[PBEsol on r²SCAN geometries] Ag atom occupying an Ru site in amorphous Ru72B28, mean of the per-site values (remark: not checked against measurements; a learned potential made the glass; only 2 sites gave a value; sites were chosen for an easy hop of the host's atom): Em (hop into adjacent Ru vacancy) = 0.48 eV
[r2SCAN] Hf atom occupying an Ru site in amorphous Ru50Zr50, mean of the per-site values (remark: not checked against measurements; a learned potential made the glass; only 2 sites gave a value; sites were chosen for an easy hop of the host's atom): Em (hop into adjacent Ru vacancy) = 1.01 eV